Relaxed structures from a DFT study of Ru(Me-amd)2(CO)2 adsorbed on Ru(10-15) precovered with 11.8 H per nm²

They can include metastable forms and reference structures, such as a clean host or a free molecule. Learned potentials proposed many of the starting structures, and made any amorphous part.

A slab (C10H38N4O2Ru101), relaxed in rev-vdW-DF2 with the first 50 atoms held:
155
Lattice="14.2115 0 0 -6.4626 11.9131 0 0 0 25" pbc="T T F"
Ru 7.378 0.919 6
Ru 6.086 3.301 6
Ru 4.793 5.684 6
Ru 3.501 8.067 6
Ru 2.208 10.449 6
Ru 0.273 0.148 6.134
Ru -1.02 2.53 6.134
Ru -2.312 4.913 6.134
Ru -3.605 7.296 6.134
Ru -4.897 9.678 6.134
Ru 4.793 1.058 6.803
Ru 3.501 3.441 6.803
Ru 2.208 5.824 6.803
Ru 0.916 8.206 6.803
Ru -0.377 10.589 6.803
Ru 11.899 0.287 6.937
Ru 10.607 2.67 6.937
Ru 9.314 5.053 6.937
Ru 8.022 7.435 6.937
Ru 6.729 9.818 6.937
Ru 2.208 1.198 7.607
Ru 0.916 3.581 7.607
Ru -0.377 5.963 7.607
Ru -1.669 8.346 7.607
Ru -2.962 10.729 7.607
Ru 9.314 0.427 7.741
Ru 8.022 2.81 7.741
Ru 6.729 5.192 7.741
Ru 5.437 7.575 7.741
Ru 4.144 9.957 7.741
Ru -0.377 1.338 8.411
Ru -1.669 3.72 8.411
Ru -2.962 6.103 8.411
Ru -4.254 8.485 8.411
Ru -5.547 10.868 8.411
Ru 6.729 0.567 8.544
Ru 5.437 2.949 8.544
Ru 4.144 5.332 8.544
Ru 2.852 7.714 8.544
Ru 1.559 10.097 8.544
Ru 11.25 1.477 9.214
Ru 9.957 3.86 9.214
Ru 8.665 6.242 9.214
Ru 7.372 8.625 9.214
Ru 6.08 11.008 9.214
Ru 4.144 0.706 9.348
Ru 2.852 3.089 9.348
Ru 1.559 5.471 9.348
Ru 0.267 7.854 9.348
Ru -1.026 10.237 9.348
Ru 8.655 1.613 10.024
Ru 7.367 4.002 10.012
Ru 6.076 6.386 10.011
Ru 4.79 8.772 10.012
Ru 3.494 11.14 10.028
Ru 1.565 0.83 10.126
Ru 0.279 3.217 10.12
Ru -1.024 5.614 10.114
Ru -2.322 8.012 10.148
Ru -3.602 10.345 10.114
Ru 6.06 1.74 10.799
Ru 4.777 4.131 10.769
Ru 3.485 6.527 10.754
Ru 2.183 8.902 10.77
Ru 0.899 11.286 10.769
Ru 11.87 3.341 10.948
Ru 10.581 5.729 10.947
Ru 9.327 8.143 10.95
Ru 8.007 10.524 10.92
Ru 13.164 0.978 10.953
Ru 3.467 1.875 11.608
Ru 2.175 4.303 11.597
Ru 0.897 6.649 11.603
Ru -0.366 9.062 11.618
Ru -1.713 11.421 11.62
Ru 10.561 1.109 11.731
Ru 9.269 3.483 11.73
Ru 7.978 5.876 11.739
Ru 6.711 8.27 11.715
Ru 5.427 10.651 11.73
Ru 0.907 2.037 12.34
Ru -0.367 4.423 12.34
Ru -1.66 6.753 12.324
Ru -4.299 11.526 12.433
Ru 7.949 1.207 12.507
Ru 6.654 3.647 12.511
Ru 5.353 6.034 12.497
Ru 4.084 8.386 12.496
Ru 2.757 10.749 12.558
Ru -2.982 9.157 12.694
H 2.511 2.847 13.012
H -1.248 8.606 13.065
Ru 8.617 9.299 13.136
H 9.545 0.517 13.245
Ru 12.626 2.218 13.191
H 8.233 2.949 13.204
Ru 11.369 4.578 13.178
H 6.932 5.345 13.214
Ru 10.04 6.95 13.195
H 5.708 7.722 13.244
H 4.408 10.121 13.227
Ru 7.394 11.77 13.155
Ru 4.127 3.87 13.254
Ru 2.837 6.208 13.286
Ru 1.598 8.503 13.266
Ru 0.2 10.956 13.328
Ru 5.455 1.444 13.386
H 11.068 1.513 13.408
H 9.874 3.747 13.408
H 8.51 6.146 13.421
H 7.065 10.077 13.641
H -0.02 2.977 13.698
H -1.324 5.418 13.687
H 5.715 3.174 14.028
H 1.728 10.168 14.069
H 12.745 0.793 14.252
H 10.333 5.522 14.252
H 11.712 3.269 14.355
C -4.417 11.831 14.406
H 3.534 5.075 14.48
H 2.154 7.318 14.526
Ru -2.49 11.296 14.528
N -3.196 8.079 14.627
H -1.108 7.817 14.838
O 1.101 0.213 15.111
N 8.821 8.88 15.059
N -0.397 11.314 15.229
N 4.631 1.186 15.265
C 9.788 7.952 15.301
C 5.988 0.84 15.365
C -2.026 7.619 15.406
H -2.063 6.54 15.608
H 2.971 2.375 15.713
H 7.27 10.04 15.832
H 8 1.323 15.912
H 7.023 8.288 16.036
C 3.956 2.135 16.137
H 6.854 2.663 16.096
C 7.776 9.095 16.059
C -3.05 10.525 16.108
C 6.975 1.579 16.219
H 4.536 3.065 16.238
H 0.075 9.492 16.159
H 10.31 6.179 16.426
H -1.98 8.17 16.358
C 0.121 10.564 16.381
C 9.68 7.068 16.517
H 8.641 6.733 16.636
H 1.173 10.831 16.57
H 3.812 1.682 17.134
H 8.21 9.158 17.068
O -3.377 10.158 17.169
H 6.856 1.329 17.289
H -0.474 10.776 17.286
H 9.971 7.618 17.427

A slab (C10H38N4O2Ru101), relaxed in rev-vdW-DF2 with the first 50 atoms held:
155
Lattice="14.2115 0 0 -6.4626 11.9131 0 0 0 25" pbc="T T F"
Ru 7.378 0.919 6
Ru 6.086 3.301 6
Ru 4.793 5.684 6
Ru 3.501 8.067 6
Ru 2.208 10.449 6
Ru 0.273 0.148 6.134
Ru -1.02 2.53 6.134
Ru -2.312 4.913 6.134
Ru -3.605 7.296 6.134
Ru -4.897 9.678 6.134
Ru 4.793 1.058 6.803
Ru 3.501 3.441 6.803
Ru 2.208 5.824 6.803
Ru 0.916 8.206 6.803
Ru -0.377 10.589 6.803
Ru 11.899 0.287 6.937
Ru 10.607 2.67 6.937
Ru 9.314 5.053 6.937
Ru 8.022 7.435 6.937
Ru 6.729 9.818 6.937
Ru 2.208 1.198 7.607
Ru 0.916 3.581 7.607
Ru -0.377 5.963 7.607
Ru -1.669 8.346 7.607
Ru -2.962 10.729 7.607
Ru 9.314 0.427 7.741
Ru 8.022 2.81 7.741
Ru 6.729 5.192 7.741
Ru 5.437 7.575 7.741
Ru 4.144 9.957 7.741
Ru -0.377 1.338 8.411
Ru -1.669 3.72 8.411
Ru -2.962 6.103 8.411
Ru -4.254 8.485 8.411
Ru -5.547 10.868 8.411
Ru 6.729 0.567 8.544
Ru 5.437 2.949 8.544
Ru 4.144 5.332 8.544
Ru 2.852 7.714 8.544
Ru 1.559 10.097 8.544
Ru 11.25 1.477 9.214
Ru 9.957 3.86 9.214
Ru 8.665 6.242 9.214
Ru 7.372 8.625 9.214
Ru 6.08 11.008 9.214
Ru 4.144 0.706 9.348
Ru 2.852 3.089 9.348
Ru 1.559 5.471 9.348
Ru 0.267 7.854 9.348
Ru -1.026 10.237 9.348
Ru 8.66 1.615 10.02
Ru 7.367 3.997 10.006
Ru 6.076 6.386 10.008
Ru 4.792 8.776 10.014
Ru 3.495 11.143 10.027
Ru 1.564 0.83 10.12
Ru 0.267 3.216 10.128
Ru -1.031 5.604 10.123
Ru -2.317 8 10.147
Ru -3.591 10.358 10.127
Ru 6.065 1.746 10.799
Ru 4.777 4.133 10.787
Ru 3.495 6.522 10.781
Ru 2.191 8.905 10.771
Ru 0.897 11.284 10.769
Ru 9.306 8.127 10.938
Ru 7.998 10.53 10.908
Ru 13.161 0.973 10.961
Ru 11.869 3.342 10.956
Ru 10.563 5.733 10.954
Ru 3.46 1.866 11.613
Ru 2.18 4.281 11.597
Ru 0.874 6.661 11.603
Ru -0.345 9.072 11.608
Ru -1.701 11.427 11.635
Ru 10.564 1.107 11.728
Ru 9.252 3.483 11.731
Ru 7.952 5.865 11.709
Ru 6.717 8.269 11.707
Ru 5.424 10.647 11.731
Ru 0.897 2.003 12.35
Ru -1.719 6.729 12.345
Ru -0.377 4.414 12.379
Ru -4.297 11.525 12.391
Ru 7.954 1.214 12.502
Ru 6.67 3.622 12.491
Ru 5.384 6.035 12.49
Ru 4.104 8.411 12.491
Ru -2.978 9.101 12.517
Ru 2.759 10.758 12.555
H -1.248 8.431 12.929
H 2.553 2.799 13.004
H 1.168 5.355 13.049
Ru 8.657 9.314 13.103
Ru 12.612 2.21 13.194
H 8.235 2.929 13.226
Ru 4.167 3.862 13.249
Ru 11.335 4.566 13.187
Ru 9.912 6.929 13.236
H 5.735 7.745 13.221
H 4.411 10.138 13.238
Ru 7.421 11.718 13.184
H 9.532 0.521 13.256
Ru 5.438 1.438 13.346
Ru 2.853 6.225 13.278
Ru 1.621 8.52 13.265
H 11.067 1.49 13.42
H 9.842 3.743 13.423
H 8.362 6.018 13.426
Ru 0.206 10.993 13.35
H -0.028 2.97 13.7
H -1.374 5.409 13.721
H 7.146 10.04 13.787
H 5.693 3.178 14.029
H 4.317 5.453 14.14
H 1.734 10.168 14.068
H 12.741 0.757 14.219
H 10.282 5.516 14.264
H 11.685 3.256 14.361
C -4.476 11.487 14.436
H 2.312 7.417 14.526
N -2.751 8.851 14.683
N 9.122 8.278 14.8
H -0.643 8.969 14.768
Ru -2.645 11.017 14.851
H -1.267 7.324 14.963
O -5.508 11.835 15.029
N 4.47 1.049 15.147
C -3.79 7.981 15.147
H 7.074 8.169 15.209
C -1.453 8.383 15.218
N -0.282 11.392 15.279
C 5.847 0.873 15.37
H 2.683 2.093 15.451
C 8.017 7.912 15.703
C 3.686 2.034 15.891
H 4.151 3.035 15.857
H 8 6.836 15.928
H 7.707 1.7 16.051
H 6.338 2.818 16.15
H 0.655 9.771 16.246
C 6.635 1.77 16.283
H -2.643 6.576 16.347
H -1.418 8.507 16.311
C -3.556 7.175 16.406
C 0.484 10.841 16.404
H 1.471 11.323 16.489
H 9.831 6.479 16.576
H 8.106 8.487 16.639
C -3.064 10.813 16.631
H 3.589 1.721 16.945
H 6.488 1.498 17.343
H -3.48 7.847 17.28
H -0.065 10.98 17.352
O -3.404 10.654 17.735

A slab (C10H38N4O2Ru101), relaxed in rev-vdW-DF2 with the first 50 atoms held:
155
Lattice="14.2115 0 0 -6.4626 11.9131 0 0 0 25" pbc="T T F"
Ru 7.378 0.919 6
Ru 6.086 3.301 6
Ru 4.793 5.684 6
Ru 3.501 8.067 6
Ru 2.208 10.449 6
Ru 0.273 0.148 6.134
Ru -1.02 2.53 6.134
Ru -2.312 4.913 6.134
Ru -3.605 7.296 6.134
Ru -4.897 9.678 6.134
Ru 4.793 1.058 6.803
Ru 3.501 3.441 6.803
Ru 2.208 5.824 6.803
Ru 0.916 8.206 6.803
Ru -0.377 10.589 6.803
Ru 11.899 0.287 6.937
Ru 10.607 2.67 6.937
Ru 9.314 5.053 6.937
Ru 8.022 7.435 6.937
Ru 6.729 9.818 6.937
Ru 2.208 1.198 7.607
Ru 0.916 3.581 7.607
Ru -0.377 5.963 7.607
Ru -1.669 8.346 7.607
Ru -2.962 10.729 7.607
Ru 9.314 0.427 7.741
Ru 8.022 2.81 7.741
Ru 6.729 5.192 7.741
Ru 5.437 7.575 7.741
Ru 4.144 9.957 7.741
Ru -0.377 1.338 8.411
Ru -1.669 3.72 8.411
Ru -2.962 6.103 8.411
Ru -4.254 8.485 8.411
Ru -5.547 10.868 8.411
Ru 6.729 0.567 8.544
Ru 5.437 2.949 8.544
Ru 4.144 5.332 8.544
Ru 2.852 7.714 8.544
Ru 1.559 10.097 8.544
Ru 11.25 1.477 9.214
Ru 9.957 3.86 9.214
Ru 8.665 6.242 9.214
Ru 7.372 8.625 9.214
Ru 6.08 11.008 9.214
Ru 4.144 0.706 9.348
Ru 2.852 3.089 9.348
Ru 1.559 5.471 9.348
Ru 0.267 7.854 9.348
Ru -1.026 10.237 9.348
Ru 8.656 1.612 10.022
Ru 7.365 3.997 10.013
Ru 6.078 6.38 10.017
Ru 4.794 8.771 10.012
Ru 3.499 11.14 10.013
Ru 1.56 0.838 10.126
Ru 0.27 3.222 10.125
Ru -1.031 5.617 10.118
Ru -2.317 8.002 10.133
Ru -3.613 10.362 10.104
Ru 6.064 1.745 10.803
Ru 4.781 4.128 10.777
Ru 3.489 6.528 10.784
Ru 2.184 8.901 10.793
Ru 0.911 11.282 10.768
Ru 13.175 0.976 10.945
Ru 11.87 3.361 10.948
Ru 10.588 5.746 10.944
Ru 9.312 8.131 10.923
Ru 8.018 10.502 10.936
Ru 3.474 1.87 11.618
Ru 2.171 4.29 11.599
Ru 0.87 6.643 11.611
Ru -0.39 9.046 11.636
Ru -1.708 11.433 11.625
Ru 10.567 1.098 11.736
Ru 9.271 3.471 11.721
Ru 8.004 5.891 11.721
Ru 6.715 8.271 11.725
Ru 5.4 10.628 11.739
Ru -0.377 4.425 12.347
Ru 0.896 2.026 12.353
Ru -1.726 6.786 12.37
Ru -3.032 9.179 12.41
Ru 7.955 1.212 12.504
Ru 6.671 3.65 12.524
Ru 5.394 6.013 12.497
Ru 4.105 8.383 12.496
Ru 2.796 10.772 12.5
Ru -4.316 11.561 12.458
H 8.167 7.458 12.947
H 2.505 2.855 13.014
H -1.4 8.514 13.097
Ru 7.353 11.742 13.117
H 9.551 0.538 13.246
Ru 12.633 2.237 13.192
H 8.225 2.94 13.22
Ru 11.331 4.544 13.161
H 7.019 5.332 13.244
Ru 9.972 7.022 13.229
H 5.723 7.747 13.232
Ru 8.667 9.317 13.163
Ru 4.132 3.858 13.258
Ru 2.888 6.16 13.284
Ru 1.614 8.56 13.28
Ru 0.248 10.921 13.293
Ru 5.463 1.396 13.402
H 11.135 1.424 13.427
H 9.939 3.569 13.406
H 5.82 10.801 13.441
H 1.082 6.774 13.453
H -0.042 3.035 13.692
H -1.397 5.485 13.691
H 9.919 5.343 13.778
H 5.7 3.138 14.036
H 3.099 7.847 14.118
H 1.833 10.188 14.054
H 12.96 0.931 14.324
H 11.723 3.245 14.37
Ru -2.381 11.121 14.379
C -4.323 11.803 14.445
H 3.708 5.115 14.495
N 8.159 8.954 15.098
N 9.544 7.096 15.225
N -0.392 11.186 15.192
N 4.626 1.037 15.265
H 7.091 10.763 15.25
O 1.459 0.269 15.353
C 5.984 0.707 15.37
H 3.005 2.294 15.695
H -3.003 5.911 15.685
C -2.892 9.896 15.677
C 8.611 7.882 15.77
H 6.185 9.344 15.803
C 7.188 9.805 15.783
H 7.99 1.155 15.956
C 3.952 1.977 16.149
C 10.23 6.151 16.116
H -0.028 9.32 16.076
H 6.859 2.506 16.152
H 9.669 5.206 16.222
C 6.965 1.418 16.254
H 4.578 2.865 16.325
C 0.061 10.383 16.334
O -3.106 9.202 16.591
H 1.117 10.603 16.56
H 7.512 10.047 16.807
H 3.731 1.484 17.111
H 10.399 6.595 17.107
C 8.069 7.576 17.145
H 7 7.812 17.197
H -0.555 10.59 17.226
H 6.826 1.147 17.317
H 8.194 6.517 17.391
H 8.584 8.172 17.917

A slab (C10H38N4O2Ru101), relaxed in rev-vdW-DF2 with the first 50 atoms held:
155
Lattice="14.2115 0 0 -6.4626 11.9131 0 0 0 25" pbc="T T F"
Ru 7.378 0.919 6
Ru 6.086 3.301 6
Ru 4.793 5.684 6
Ru 3.501 8.067 6
Ru 2.208 10.449 6
Ru 0.273 0.148 6.134
Ru -1.02 2.53 6.134
Ru -2.312 4.913 6.134
Ru -3.605 7.296 6.134
Ru -4.897 9.678 6.134
Ru 4.793 1.058 6.803
Ru 3.501 3.441 6.803
Ru 2.208 5.824 6.803
Ru 0.916 8.206 6.803
Ru -0.377 10.589 6.803
Ru 11.899 0.287 6.937
Ru 10.607 2.67 6.937
Ru 9.314 5.053 6.937
Ru 8.022 7.435 6.937
Ru 6.729 9.818 6.937
Ru 2.208 1.198 7.607
Ru 0.916 3.581 7.607
Ru -0.377 5.963 7.607
Ru -1.669 8.346 7.607
Ru -2.962 10.729 7.607
Ru 9.314 0.427 7.741
Ru 8.022 2.81 7.741
Ru 6.729 5.192 7.741
Ru 5.437 7.575 7.741
Ru 4.144 9.957 7.741
Ru -0.377 1.338 8.411
Ru -1.669 3.72 8.411
Ru -2.962 6.103 8.411
Ru -4.254 8.485 8.411
Ru -5.547 10.868 8.411
Ru 6.729 0.567 8.544
Ru 5.437 2.949 8.544
Ru 4.144 5.332 8.544
Ru 2.852 7.714 8.544
Ru 1.559 10.097 8.544
Ru 11.25 1.477 9.214
Ru 9.957 3.86 9.214
Ru 8.665 6.242 9.214
Ru 7.372 8.625 9.214
Ru 6.08 11.008 9.214
Ru 4.144 0.706 9.348
Ru 2.852 3.089 9.348
Ru 1.559 5.471 9.348
Ru 0.267 7.854 9.348
Ru -1.026 10.237 9.348
Ru 8.66 1.613 10.019
Ru 7.362 3.992 10.011
Ru 6.077 6.387 10.013
Ru 4.797 8.775 10.009
Ru 3.499 11.142 10.024
Ru 1.561 0.834 10.12
Ru 0.268 3.214 10.121
Ru -1.029 5.605 10.115
Ru -2.317 8.001 10.144
Ru -3.595 10.36 10.127
Ru 6.06 1.737 10.791
Ru 4.777 4.135 10.79
Ru 3.486 6.527 10.796
Ru 2.189 8.902 10.794
Ru 0.904 11.279 10.774
Ru 9.313 8.121 10.936
Ru 8.001 10.53 10.903
Ru 13.163 0.976 10.956
Ru 11.867 3.348 10.953
Ru 10.57 5.734 10.957
Ru 3.458 1.861 11.609
Ru 2.16 4.287 11.602
Ru 0.863 6.641 11.607
Ru -0.358 9.073 11.604
Ru -1.703 11.424 11.628
Ru 10.566 1.098 11.733
Ru 9.264 3.477 11.724
Ru 7.972 5.866 11.727
Ru 6.715 8.277 11.714
Ru 5.405 10.627 11.756
Ru -0.381 4.401 12.344
Ru -1.705 6.724 12.335
Ru 0.89 2.008 12.353
Ru -4.296 11.532 12.4
Ru 7.951 1.218 12.502
Ru 6.662 3.594 12.518
Ru 5.388 6.036 12.515
Ru 4.108 8.403 12.492
Ru -2.982 9.117 12.507
Ru 2.77 10.786 12.515
H -1.27 8.447 12.925
H 2.521 2.81 13.006
Ru 8.665 9.306 13.075
Ru 12.614 2.23 13.188
H 8.226 2.925 13.242
Ru 4.119 3.854 13.242
Ru 11.346 4.563 13.187
H 6.948 5.314 13.205
Ru 9.961 6.94 13.243
H 5.777 7.756 13.226
Ru 7.407 11.699 13.171
H 9.525 0.537 13.266
Ru 5.421 1.426 13.343
Ru 2.867 6.187 13.277
Ru 1.628 8.569 13.28
Ru 0.214 10.988 13.344
H 11.099 1.458 13.429
H 9.853 3.73 13.413
H 8.508 6.033 13.436
H 1.089 6.758 13.446
H 5.891 10.719 13.467
H -0.027 2.982 13.698
H -1.362 5.417 13.707
H 5.664 3.137 14.02
H 4.304 5.446 14.147
H 3.094 7.867 14.128
H 1.793 10.183 14.062
H 12.855 0.832 14.244
H 10.303 5.536 14.272
H 11.693 3.256 14.37
C -4.507 11.409 14.435
N -2.743 8.855 14.687
N 9.131 8.31 14.783
H -0.635 8.944 14.768
Ru -2.659 11.002 14.858
H -1.285 7.309 14.973
O -5.57 11.658 15.03
N 4.442 1.038 15.139
C -3.791 7.99 15.143
H 7.08 8.342 15.189
C -1.454 8.372 15.222
N -0.304 11.386 15.276
C 5.819 0.866 15.367
H 2.644 2.062 15.435
C 8.002 7.993 15.671
H 4.099 3.029 15.827
C 3.649 2.022 15.874
H 7.901 6.911 15.851
H 7.67 1.706 16.06
H 6.29 2.811 16.156
H 0.638 9.772 16.248
C 6.596 1.766 16.287
H -1.417 8.502 16.315
H -2.685 6.583 16.379
C -3.589 7.198 16.416
C 0.465 10.842 16.402
H 1.451 11.327 16.485
H 9.781 6.518 16.578
H 8.127 8.523 16.629
C -3.075 10.809 16.64
H 3.559 1.721 16.932
H 6.446 1.489 17.345
H -3.518 7.878 17.283
H -0.082 10.981 17.351
O -3.414 10.655 17.745

A slab (C10H38N4O2Ru101), relaxed in rev-vdW-DF2 with the first 50 atoms held:
155
Lattice="14.2115 0 0 -6.4626 11.9131 0 0 0 25" pbc="T T F"
Ru 7.378 0.919 6
Ru 6.086 3.301 6
Ru 4.793 5.684 6
Ru 3.501 8.067 6
Ru 2.208 10.449 6
Ru 0.273 0.148 6.134
Ru -1.02 2.53 6.134
Ru -2.312 4.913 6.134
Ru -3.605 7.296 6.134
Ru -4.897 9.678 6.134
Ru 4.793 1.058 6.803
Ru 3.501 3.441 6.803
Ru 2.208 5.824 6.803
Ru 0.916 8.206 6.803
Ru -0.377 10.589 6.803
Ru 11.899 0.287 6.937
Ru 10.607 2.67 6.937
Ru 9.314 5.053 6.937
Ru 8.022 7.435 6.937
Ru 6.729 9.818 6.937
Ru 2.208 1.198 7.607
Ru 0.916 3.581 7.607
Ru -0.377 5.963 7.607
Ru -1.669 8.346 7.607
Ru -2.962 10.729 7.607
Ru 9.314 0.427 7.741
Ru 8.022 2.81 7.741
Ru 6.729 5.192 7.741
Ru 5.437 7.575 7.741
Ru 4.144 9.957 7.741
Ru -0.377 1.338 8.411
Ru -1.669 3.72 8.411
Ru -2.962 6.103 8.411
Ru -4.254 8.485 8.411
Ru -5.547 10.868 8.411
Ru 6.729 0.567 8.544
Ru 5.437 2.949 8.544
Ru 4.144 5.332 8.544
Ru 2.852 7.714 8.544
Ru 1.559 10.097 8.544
Ru 11.25 1.477 9.214
Ru 9.957 3.86 9.214
Ru 8.665 6.242 9.214
Ru 7.372 8.625 9.214
Ru 6.08 11.008 9.214
Ru 4.144 0.706 9.348
Ru 2.852 3.089 9.348
Ru 1.559 5.471 9.348
Ru 0.267 7.854 9.348
Ru -1.026 10.237 9.348
Ru 8.654 1.612 10.024
Ru 7.363 3.99 10.015
Ru 6.078 6.388 10.012
Ru 4.792 8.775 10.018
Ru 3.499 11.141 10.027
Ru 1.565 0.835 10.116
Ru 0.264 3.22 10.108
Ru -1.029 5.611 10.12
Ru -2.318 7.997 10.132
Ru -3.589 10.364 10.12
Ru 6.054 1.739 10.805
Ru 4.766 4.131 10.799
Ru 3.479 6.523 10.791
Ru 2.194 8.905 10.786
Ru 0.899 11.281 10.762
Ru 9.313 8.125 10.933
Ru 8.005 10.539 10.912
Ru 13.176 0.977 10.973
Ru 11.872 3.349 10.958
Ru 10.573 5.734 10.955
Ru 3.445 1.875 11.584
Ru 2.153 4.264 11.593
Ru 0.846 6.644 11.606
Ru -0.404 9.057 11.617
Ru -1.693 11.421 11.618
Ru 10.568 1.11 11.729
Ru 9.273 3.478 11.73
Ru 7.972 5.864 11.726
Ru 6.721 8.269 11.718
Ru 5.442 10.639 11.772
Ru 0.892 2.026 12.325
Ru -0.412 4.414 12.332
Ru -1.7 6.74 12.321
Ru -2.949 9.098 12.44
Ru -4.271 11.53 12.398
Ru 7.945 1.219 12.506
Ru 6.665 3.595 12.529
Ru 5.398 6.043 12.515
Ru 4.109 8.395 12.519
Ru 2.752 10.785 12.545
Ru 8.674 9.31 13.08
Ru 12.624 2.248 13.199
H 8.237 2.925 13.243
Ru 11.375 4.584 13.155
H 6.95 5.312 13.21
Ru 9.982 6.942 13.226
H 5.77 7.76 13.24
H 4.361 10.156 13.203
Ru 7.482 11.739 13.189
H 9.515 0.525 13.277
H 3.576 2.085 13.35
Ru 4.126 3.856 13.289
Ru 2.85 6.198 13.299
Ru 1.583 8.551 13.257
Ru 0.205 10.949 13.32
Ru 5.426 1.401 13.398
H 11.096 1.474 13.421
H 9.878 3.722 13.407
H 8.516 6.05 13.428
H 6.159 10.616 13.447
H 2.361 4.392 13.482
H 1.067 6.721 13.459
H -0.032 3.004 13.7
H 5.672 3.151 14.041
H 1.793 10.175 14.037
H 4.378 5.491 14.097
H 3.088 7.824 14.118
H 12.874 0.82 14.243
H 10.363 5.565 14.267
H 11.786 3.323 14.386
C -4.402 11.416 14.437
H -0.543 8.804 14.512
N -2.647 8.816 14.569
H -1.266 7.182 14.68
N 9.212 8.34 14.78
Ru -2.544 10.956 14.85
C -1.358 8.248 14.994
O -5.445 11.699 15.046
C -3.704 7.979 15.082
N 4.58 0.97 15.253
H 7.177 8.404 15.257
N -0.224 11.275 15.269
C 5.96 0.771 15.386
H 2.83 2.04 15.665
C 8.111 8.045 15.71
H 8.002 6.967 15.901
H 7.881 1.525 15.968
C 3.846 1.935 16.069
H 6.563 2.695 16.135
H 4.334 2.923 16.069
H -1.241 8.299 16.089
H 0.654 9.604 16.199
C 6.826 1.637 16.256
H -2.592 6.546 16.281
C -3.464 7.201 16.358
C 0.532 10.678 16.376
H 1.539 11.118 16.453
H 9.888 6.559 16.576
C -2.992 10.691 16.613
H 8.275 8.58 16.66
H 3.775 1.564 17.107
H -3.318 7.889 17.209
H 6.723 1.369 17.323
H 0.001 10.825 17.333
O -3.34 10.525 17.713

A slab (C10H38N4O2Ru101), relaxed in rev-vdW-DF2 with the first 50 atoms held:
155
Lattice="14.2115 0 0 -6.4626 11.9131 0 0 0 25" pbc="T T F"
Ru 7.378 0.919 6
Ru 6.086 3.301 6
Ru 4.793 5.684 6
Ru 3.501 8.067 6
Ru 2.208 10.449 6
Ru 0.273 0.148 6.134
Ru -1.02 2.53 6.134
Ru -2.312 4.913 6.134
Ru -3.605 7.296 6.134
Ru -4.897 9.678 6.134
Ru 4.793 1.058 6.803
Ru 3.501 3.441 6.803
Ru 2.208 5.824 6.803
Ru 0.916 8.206 6.803
Ru -0.377 10.589 6.803
Ru 11.899 0.287 6.937
Ru 10.607 2.67 6.937
Ru 9.314 5.053 6.937
Ru 8.022 7.435 6.937
Ru 6.729 9.818 6.937
Ru 2.208 1.198 7.607
Ru 0.916 3.581 7.607
Ru -0.377 5.963 7.607
Ru -1.669 8.346 7.607
Ru -2.962 10.729 7.607
Ru 9.314 0.427 7.741
Ru 8.022 2.81 7.741
Ru 6.729 5.192 7.741
Ru 5.437 7.575 7.741
Ru 4.144 9.957 7.741
Ru -0.377 1.338 8.411
Ru -1.669 3.72 8.411
Ru -2.962 6.103 8.411
Ru -4.254 8.485 8.411
Ru -5.547 10.868 8.411
Ru 6.729 0.567 8.544
Ru 5.437 2.949 8.544
Ru 4.144 5.332 8.544
Ru 2.852 7.714 8.544
Ru 1.559 10.097 8.544
Ru 11.25 1.477 9.214
Ru 9.957 3.86 9.214
Ru 8.665 6.242 9.214
Ru 7.372 8.625 9.214
Ru 6.08 11.008 9.214
Ru 4.144 0.706 9.348
Ru 2.852 3.089 9.348
Ru 1.559 5.471 9.348
Ru 0.267 7.854 9.348
Ru -1.026 10.237 9.348
Ru 8.655 1.611 10.014
Ru 7.364 3.997 10.007
Ru 6.083 6.39 10.015
Ru 4.786 8.776 10.008
Ru 3.497 11.139 10.022
Ru 1.56 0.84 10.111
Ru 0.266 3.217 10.11
Ru -1.025 5.608 10.12
Ru -2.306 7.997 10.127
Ru -3.595 10.36 10.129
Ru 6.058 1.738 10.795
Ru 4.772 4.137 10.797
Ru 3.483 6.523 10.799
Ru 2.193 8.903 10.787
Ru 0.904 11.282 10.767
Ru 10.575 5.727 10.949
Ru 9.326 8.142 10.934
Ru 8.003 10.518 10.934
Ru 13.16 0.974 10.95
Ru 11.87 3.348 10.96
Ru 3.477 1.902 11.603
Ru 2.154 4.259 11.603
Ru 0.856 6.645 11.608
Ru -0.394 9.06 11.624
Ru -1.7 11.411 11.629
Ru 10.561 1.105 11.722
Ru 9.265 3.476 11.717
Ru 7.994 5.871 11.717
Ru 6.717 8.293 11.735
Ru 5.447 10.653 11.733
Ru 0.858 2.003 12.345
Ru -0.391 4.386 12.342
Ru -1.707 6.758 12.315
Ru -2.896 9.075 12.447
Ru -4.254 11.559 12.379
Ru 7.955 1.217 12.497
Ru 6.681 3.621 12.518
Ru 5.395 6.012 12.524
Ru 4.121 8.425 12.52
Ru 2.766 10.787 12.548
H 8.009 7.454 12.756
H 2.514 1.404 13.051
Ru 12.601 2.198 13.194
H 8.228 2.917 13.241
Ru 11.323 4.561 13.185
H 7.053 5.318 13.229
Ru 9.967 6.932 13.202
H 5.737 7.784 13.217
Ru 8.789 9.337 13.18
H 4.443 10.172 13.229
Ru 7.416 11.713 13.186
H 9.502 0.531 13.286
Ru 5.424 1.443 13.336
Ru 4.152 3.849 13.274
Ru 2.863 6.213 13.309
Ru 1.592 8.56 13.262
Ru 0.192 10.977 13.338
H 11.064 1.463 13.421
H 9.869 3.671 13.406
H 2.374 4.415 13.463
H 1.09 6.734 13.462
H -0.038 2.966 13.708
H -1.37 5.407 13.676
H 5.67 3.14 14.045
H 4.37 5.508 14.117
H 3.098 7.836 14.125
H 1.755 10.189 14.056
H 12.774 0.772 14.243
H 10.147 5.449 14.192
C -4.626 10.987 14.332
H 11.691 3.253 14.361
N -2.594 8.717 14.59
H -0.496 8.84 14.579
H -1.109 7.187 14.796
N 9.281 8.191 14.827
Ru -2.659 10.855 14.763
N 4.321 0.937 15.048
O -5.641 11.429 14.971
C -3.624 7.865 15.108
C -1.283 8.245 15.065
H 2.458 1.857 15.301
H 7.245 8.167 15.28
N -0.402 11.334 15.26
C 5.688 0.811 15.356
H 3.847 2.907 15.723
C 8.186 7.84 15.74
C 3.455 1.873 15.761
H 8.12 6.756 15.918
H 7.458 1.697 16.194
H 6.027 2.737 16.246
H -2.463 6.394 16.212
H -1.201 8.35 16.159
H 0.59 9.744 16.224
C -3.345 7.03 16.336
C 6.371 1.702 16.356
C 0.364 10.801 16.395
H 10.022 6.365 16.543
C -3.161 10.662 16.523
H 1.323 11.331 16.508
H 8.319 8.371 16.697
H 3.356 1.569 16.819
H -3.193 7.682 17.215
H -0.21 10.897 17.334
H 6.17 1.378 17.393
O -3.552 10.49 17.607
